CoPd2 (Cmcm), spins parallel by r²SCAN -> calculated band gap 0.00 eV
Co2Pt (Cmcm), spins parallel by HSE06 -> calculated band gap 0.00 eV